crystal & case & theory & remark & activation energy from the adsorbed reactant [eV] \\
\hline
H–Si bond scission in adsorbed SiH to give adatoms on fluorine-precovered Ru(0001) (11.8 F atoms/nm²) & surface cell area 1.02 nm² & r²SCAN+rVV10//rev-vdW-DF2 & the same calculation in rev-vdW-DF2 missed its lab check on clean surfaces' barriers; an adsorbed state may be short-lived; only an estimate, as no saddle converged & 0.78 \\
fragmentation of adsorbed Mo(C$_6$H$_6$) into one Mo adatom and adsorbed C$_6$H$_6$ on Mo(110) already carrying 10.7 O adatoms per square nanometer & surface cell area 1.12 nm² & r²SCAN+rVV10//rev-vdW-DF2 & the same calculation in rev-vdW-DF2 missed its lab check on clean surfaces' barriers; the layer has a lower arrangement that the search missed; only an estimate, as no saddle converged & 2.34 \\